Formula	Space group	System	Functional	Remark	Result
Ti2WAl3	Cmmm	-	vdW-DF-cx	-	DOS within ~0.2 eV of EF 0.679 states/eV per atom
intermetallic MnFePb2	P4/mmm	-	PBEsol+SOC	-	DOS within ~0.2 eV of EF 0.956 states/eV per atom; max. atomic spin moment ms 3.599 Bohr magnetons; maximum on-site orbital magnetic moment (absolute value) 0.190 Bohr magnetons
intermetallic AlScPt2Ga2	P-3m1	-	HSEsol	-	DOS within ~0.2 eV of EF 0.311 states/eV per atom
Hf2Sn	I4/mmm	-	r2SCAN	doubtful: the average over energy may be far from the value at the Fermi level itself, and can even change the other way	DOS within ~0.2 eV of EF 0.456 states/eV per atom
intermetallic Co2Cu3	R-3m	-	PBEsol	-	DOS within ~0.2 eV of EF 0.564 states/eV per atom; spin polarisation near the Fermi level -43.78 %; max. atomic spin moment ms 1.572 Bohr magnetons
intermetallic TiW2Cu	P4mm	-	LAK	-	DOS within ~0.2 eV of EF 0.971 states/eV per atom; average vF 2.148 10⁵ m/s
Pd3AgCu2Au2	R3m	on the lattice of Ni3AgCu2Au2	EV93	-	DOS within ~0.2 eV of EF 0.330 states/eV per atom
intermetallic Ag3Cu5	P2/m	biaxially strained by +3% in the (001) plane, cell otherwise fixed	r2SCAN	doubtful: the k-mesh, or the interpolation on it, may be too coarse	DOS within ~0.2 eV of EF 0.293 states/eV per atom
In2CO	R-3m	+0.8% biaxial strain in the (0001) plane	PBEsol	-	DOS within ~0.2 eV of EF 0.127 states/eV per atom; total energy per atom referenced to zero strain 1.333 meV/atom; mean biaxial stress (tension positive) 2.004 GPa
intermetallic Cu2Al	I4/mmm	lattice parameters set to Ni2Al values	WC	-	DOS within ~0.2 eV of EF 0.230 states/eV per atom; average vF 11.22 10⁵ m/s
Ca2Ni3As (calcium nickel arsenide)	R-3m	-	r2SCAN	-	DOS within ~0.2 eV of EF 0.540 states/eV per atom
intermetallic TiZnAl	P63/mmc	uniaxial strain ε = -1% along [1-100]	r2SCAN	doubtful	DOS within ~0.2 eV of EF 0.478 states/eV per atom
AuCu3	P4/nmm	-	rSCAN	-	DOS within ~0.2 eV of EF 0.293 states/eV per atom
intermetallic Y2AuMg	Fm-3m	lattice parameters set to Y2AuZn values	PBEsol	-	DOS within ~0.2 eV of EF 0.863 states/eV per atom; average vF 3.321 10⁵ m/s; arithmetic mean of the Voigt and Reuss shear moduli 31.35 GPa; Young's modulus (Voigt–Reuss–Hill average) 84.30 GPa; elastic modulus C11 113.8 GPa; elastic modulus C12 78.69 GPa
MnAu2Ag6	P-1	-	HISS	-	DOS within ~0.2 eV of EF 0.239 states/eV per atom; spin polarisation near the Fermi level -5.64 %; max. atomic spin moment ms 4.624 Bohr magnetons
TiFeAs (titanium iron arsenide)	P-62m	-	MS1	doubtful: a missing or small moment may come from starting with too little spin, or none	DOS within ~0.2 eV of EF 0.696 states/eV per atom